Calculated properties

Compound, Space group, System, Method, Remark, Result
Co1 Ir3, R-3m, "(11-20) surface plane, thickness t = 4.0 Å", BEEF-vdW, -, work function 4.99 eV
Sc4AuSe3, P2/c, "(010) surface, 7.7 Å film", r2SCAN meta-GGA, -, surface energy 1.31 J/m²
Cr2 Ga1 Se8 V2, Imm2, -, PBEsol+DMFT, -, calculated band gap 0.00 eV
In2 S1 Te1, -, "point defect F_S in a sheet, on 1 of 9 sublattice sites", r2SCAN meta-GGA, -, lattice constant a 4.130 Å; height between the outermost atoms 5.373 Å; mean distance from the doped site to its 3 nearest neighbours 2.399 Å; change in area per atom 0.219 %
Al1 La1 Pd4, Cmmm, "point defect V_La^×, relative to the pure elements, supercell of 36 atoms", BLYP, doubtful: it includes the strain energy of another functional's geometry, formation energy 3.44 eV
Ga1 Ni4 Ta1, C2/m, "(100) surface plane, thickness t = 4.2 Å", DFT (PBEsol), -, surface energy 2.06 J/m²
Mg3Cd2ZnS6, P3m1, "neutral H interstitial, 48-atom cell, from the pure elements", HSE06 hybrid DFT, doubtful: it includes the strain energy of another functional's geometry, formation energy 2.52 eV
ScTiNi, Pnma, "(001) surface, 14.7 Å film", HSE06 hybrid DFT, -, calculated band gap 0.00 eV
Co2 Fe2 Ni1, R3m, "(11-20) surface plane, thickness t = 3.7 Å", MACE-MPA-0 (machine-learned potential), -, surface energy 2.32 J/m²
Ta2V3W, R-3m, -, r2SCAN+D3(BJ)-ATM, "doubtful: the average over energy may be far from the value at the Fermi level itself, and can even change the other way", density of states within about 0.4 eV of the Fermi level 0.680 states/eV per atom
Sc3Cu4Si4, C2/m, "Ge substituting for Si (3-fold site), 1 in 12", DFT-LDA, -, density of states within about 0.4 eV of the Fermi level 0.266 states/eV per atom
CsO2Cl, Cmcm, "(100) surface, 6.5 Å film", DFT (PBEsol), -, calculated band gap 2.66 eV
Si2 Ta1, P3112, "point defect Pd_Ta, on 1 of 9 sublattice sites", GAM, -, density of states within about 0.4 eV of the Fermi level 0.292 states/eV per atom
Na3Ba3AsSb2, -, "(10-10) film, about 7 Å thick (on the ordered crystal's own axes)", r2SCAN meta-GGA, -, calculated band gap 0.66 eV
Au1 In1 Pd5 Sb1, Amm2, -, MACE-MPA-0 (machine-learned potential), -, highest zone-centre vibration of the computed cell 165.8 cm⁻¹; energy of mixing from Pd6InSb and Au6InSb in the P-6m2 structure -20.37 meV/atom
Ca2Pt3CuGa4, P-4m2, "Sc substituting for Ca, 1 in 8", r2SCAN+SOC, doubtful: it includes the strain energy of another functional's geometry, substitution energy 0.27 eV
C5 O1 Zr6, C2/m, -, HSE06 hybrid DFT, -, density of states within about 0.4 eV of the Fermi level 0.190 states/eV per atom
Al2 Cu9 Ge1, P4/mmm, "point defect In_Ge, on 1 of 4 sublattice sites", vdW-DF2, -, density of states within about 0.4 eV of the Fermi level 0.330 states/eV per atom
K2S2O5, P21/m, "(010) surface, 12.3 Å film", r2SCAN+rVV10, -, ionization potential 5.85 eV
Fe1 Pt3, P4/mmm, "point defect Cr_Pt (site 2 of 2), on 1 of 24 sublattice sites", r2SCAN meta-GGA, -, largest spin moment on one atom 3.611 μB
Ga3Al3N4P2, P3m1, "C substituting for N (site 3 of 4), 1 in 12", r2SCAN meta-GGA, -, lattice constant a 3.335 Å; lattice constant c 16.86 Å; mean distance from the doped site to its 4 nearest neighbours 1.981 Å; change in volume per atom -0.168 %
Sr2CoWO6, I4/m, "(100) surface, 11.0 Å film", DFT (PBEsol), not the ground state, surface energy 1.11 J/m²
Ti6Pb2O, P-3m1, "In substituting for Pb, 1 in 6", BLYP, doubtful: it includes the strain energy of another functional's geometry, substitution energy -0.47 eV
AgGaSTe, Cc, -, DFT (PBEsol), -, calculated band gap 0.52 eV
Ag2TeS, Cmc21, "(100) surface, 4.4 Å film", r2SCAN meta-GGA, -, electron affinity 3.71 eV
Hf2ZrNbN4, I-4m2, "(100) surface, 6.7 Å film", HSE06 hybrid DFT, -, work function 2.05 eV
Br1 Sb1 Te1, P3m1, "2D form, number of layers: 1", LAK, doubtful, electron affinity 4.77 eV
Al3 In2 Sb5, I-4m2, "(100) surface plane, thickness t = 8.9 Å", r2SCAN meta-GGA, -, surface energy 0.55 J/m²
In22 Pd3 Sn2 Y6, P1, near configuration, HSE06 hybrid DFT, doubtful: it includes the strain energy of another functional's geometry, interaction energy of the pair (negative for attraction) 0.130 eV
Ga2 O9 Sr3 Ta1, P-3m1, "point defect Si_Ga, on 1 of 4 sublattice sites", DFT-LDA, doubtful: it includes the strain energy of another functional's geometry, substitution energy -4.75 eV
CrNi14Ga, P4/mmm, -, r2SCAN meta-GGA, -, lattice constant a 4.958 Å; lattice constant c 7.031 Å
K1 Na1 Pd1 S2, Cmc21, "(010) surface plane, thickness t = 5.5 Å", r2SCAN meta-GGA, -, surface energy 0.45 J/m²